According to a mean-field microkinetic model on rev-vdW-DF2 (worse than guessing on published processes), thermal ALD of TiSi2 on Si-terminated C49-TiSi2(021) (axes a < c < b) from TiCl4, then SiHCl3, then H2 (doses: 10 Pa for 2 s then 100 Pa for 10 s then 100 Pa for 10 s, with 5 s purges) (remark: this model missed its lab check; saturation is unsure, as dense layers rebuild the surface; etching; that may be false, as this functional puts deposition too far uphill) has a net per-cycle Si growth at 300 °C of -0.34 atoms/nm², a net per-cycle Ti growth at 300 °C of -0.17 atoms/nm², a net per-cycle Si growth at 400 °C of -0.59 atoms/nm² and a net per-cycle Ti growth at 400 °C of -0.29 atoms/nm².
According to ωB97M-V//ωB97X-D3(BJ), gaseous NHF2 (name: difluoroamine) (remark: not checked against measurements) has an IP_ad of 11.13 eV, an AEA (anion consists of loosely bound fragments) of 1.81 eV and a vertical electron detachment energy of the weakly bound anionic fragment complex of 4.22 eV.
At the r²SCAN+rVV10 level, the reaction Et2S → C2H5S* + C2H5* (Et2S = diethyl sulfide) on bare ruthenium(0001) (1.01 nm² surface unit cell) (remark: this method missed its lab check on barriers; a lower path may exist) shows a surface reaction barrier starting from the adsorbed state of 0.83 eV and a transition-state energy relative to the separated reactants of -1.59 eV.
According to r²SCAN molecular dynamics, one impact of a neutral 36 eV Ar atom on (0001) facet of a graphite crystal (incident at 90° to the surface plane, undeflected path 0.08 Å from one C and 1.36 Å from a second, both in the topmost layer, target temperature 0 K, depth increasing inward from the highest host atom) (remark: one trajectory, not a mean) has a kinetic energy carried by the projectile 65.7 fs into the trajectory of 2.19 eV, a kinetic energy carried by the projectile 78.4 fs into the trajectory of 7.99 eV, a kinetic energy carried by the projectile 88 fs into the trajectory of 9.21 eV and a kinetic energy carried by the projectile 97.8 fs into the trajectory of 9.29 eV.
At the LC-ωPBE-D3(BJ)/SMD//B3LYP-D4 level, Si-H scission by F⁻(aq) (SiGe model cluster: Si(GeH3)(SiH3)(OH)-H) (plus 3 explicit H2O, etchant conc. 1 M, proceeding associatively) (remark: this method missed its lab check) shows a ΔGRC relative to isolated reactants (T = 25 °C) of 25.0 kJ mol⁻¹, a ΔG_TS1 relative to the sum of the isolated reactants (Si–F bond making, T = 25 °C) of 52.2 kJ mol⁻¹, a relative Gibbs energy of intermediate 1 (adduct, 25 °C, separated reactants = 0) of 37.0 kJ mol⁻¹, a Gibbs free energy of the second intermediate (bond cleaved, new group on the central atom) relative to the separated reactants at 25 °C of 95.0 kJ mol⁻¹, a Gibbs free energy of TS3 (2 H transfers) relative to the separated reactants at 25 °C of 92.2 kJ mol⁻¹ and a Gibbs free energy change from the separated reactants to the product complex at 25 °C of -30.3 kJ mol⁻¹.
At the r2SCAN meta-GGA level, Os incorporated on the Zr sublattice in m-zirconia (total magnetic moment 1 μB for q = -3 and 0 μB for q = -4, metastable configuration at q = -4) (remark: one charge is never the lowest (negative U); it has rearranged away from the named sites; one charge would lose its carrier to a band; such barriers missed their lab check, and real ones can be far lower) shows a classical e⁻ capture barrier (CCD curve crossing, q_initial = -3) of 0.26 eV and a Marcus electron-capture barrier, q = -3 of 0.25 eV.
According to HSE06 on r²SCAN geometries, an O atom (bonded to 1 In, 1 Ga and 1 Zn; 2.87 Å from the defect) at an O vacancy holding one H (charge -1; as H on metal; the missing O was bonded to 1 In, 1 Ga and 1 Zn; nearest metals Ga at 1.8 Å, Zn at 2.1 Å, In at 2.7 Å, In at 3.0 Å and Zn at 3.0 Å) in amorphous In-Ga-Zn oxide (In:Ga:Zn = 5:1:6) (remark: such values missed their lab check; a learned potential made the glass; it may ionize in a larger cell; metals trap two of the electrons, and in HSE06 such forms are almost never as stable as charge +1; includes a lasting rearrangement of the glass; the sign means little, as η is near 1) has a NQCC C_Q for ¹⁷O of -4.30 MHz.
At the rev-vdW-DF2//r²SCAN+rVV10 level, HfCl4 adsorbed on a full inhibitor layer of pyridine (bound by pyridine → C5H4N* + ½ H2; 4.5 per nm²), less one molecule per cell, on TiN (100), bare (1.78 nm² surface unit cell) (remark: not checked against measurements) shows a molecular adsorption energy, E(surface + molecule) − E(surface) − E(molecule) of -0.74 eV.
According to DFT-LDA, Ga0.75Sc0.25N (wurtzite), In content 2.08% of cation sites (zero pressure, single Ga35Sc12InN48 SQS realization, lowest switching path found with all atoms free to move independently, 48 f.u.) (remark: not checked against measurements) has a switching barrier Eb of 93.3 meV per formula unit.
At the LC-ωPBE-D3(BJ)/SMD//B3LYP-D4 level, the aqueous reaction H3PO4 + Hf(NH2)3(NHHf(NH2)3) → Hf(NH2)4 + P(O)(OH)2(OHf(NH2)3) (1 M undissociated species in pure water, implicit solvent only) (remark: checked against only a few measurements) shows a change in Gibbs energy on reaction at 25 °C of -153.5 kJ mol⁻¹.
According to r²SCAN+rVV10, the band of the antisymmetric C-H stretch of CH3 bonded to Si (4 modes per cell) at the reacting site before the step O-H* + O-SiMe2(NMe2)* → (O)2SiMe2* + HNMe2 (earlier: SiMe2(NMe2)2 binds at O-H and loses NMe2 as HNMe2) on amorphous SiO2 with 4.1 OH/nm² (1.5 nm² supercell) (remark: such values missed their lab check in r2SCAN+rVV10; one small patch, and a learned potential made the glass) has an intensity-weighted mean harmonic frequency of 3100 cm⁻¹, a 0→1 transition wavenumber (Morse oscillator estimate) of 2974 cm⁻¹ and a harmonic vibrational frequency upon H-to-D isotopic substitution of 2293 cm⁻¹.
According to unimolecular rate theory on ωB97M(2)//PBE0-D3(BJ), gaseous AlH2I (10 Pa in 100 Pa of N2) (remark: the same calculation in ωB97M-V missed its lab check on main-group rates) has a log10 k_uni (k_uni in s⁻¹, summed over all one-step decomposition channels) at 100 °C of -25.4, a log10 k_uni (k_uni in s⁻¹, summed over all one-step decomposition channels) at 200 °C of -17.7, a log10 k_uni (k_uni in s⁻¹, summed over all one-step decomposition channels) at 300 °C of -12.7 and a log10 k_uni (k_uni in s⁻¹, summed over all one-step decomposition channels) at 400 °C of -9.2.
According to r²SCAN + T-matrix and Boltzmann transport, Mo on Ga's site in wurtzite GaN (P63mc) (charge +1, 2 unpaired electrons, no free-carrier scattering, 1e20 defects/cm³, averaged over directions) (remark: this method missed its lab check on dopants that give free carriers; the defect's scattering is probably a little low; leaves out scattering by the defect's spin or reorientation) has a κ_lat at room temperature with the defect modeled as a pure force-constant perturbation of 163 W/m·K.
According to r2SCAN meta-GGA, interstitial Cl in amorphous In-Ga-Zn-O with an In:Ga:Zn atomic ratio of 10:1:1 (at a site where it rests at charge -1 as a chloride ion, with Cl bonded to In at 2.65 Å, In at 2.69 Å, In at 2.99 Å, In at 3.00 Å, Fermi level at the conduction band minimum, against ½Cl2) (remark: a learned potential made the glass; not checked against measurements; one site in one model) has a formation energy of the defect in the -1 charge state of -0.72 eV.
According to r²SCAN+rVV10, Pca2₁ Hf0.5Zr0.5O2 with 6.25% Eu on cation sites, compensated by vacancies on 1.56% of O sites (stress-free, Hf15Zr15Eu2O63 SQS supercell, one configuration) has a theoretical density of 8.184 g/cm³ and an effective frequency of the polar lattice vibrations of 301 cm⁻¹.
At the scalar-relativistic PBE0 level, an isolated system of one neutral xenon atom and one neutral mercury atom (lowest state found, referenced to the free atoms) (remark: not checked against measurements) shows an interaction potential at an internuclear distance of 0.4 Å of 9117.9 eV, an interaction potential at an internuclear distance of 0.45 Å of 6396.1 eV, an interaction potential at an internuclear distance of 0.5 Å of 4646.5 eV, an interaction potential at an internuclear distance of 0.6 Å of 2610.3 eV, an interaction potential at an internuclear distance of 0.7 Å of 1519.5 eV and an interaction potential at an internuclear distance of 0.8 Å of 925.7 eV.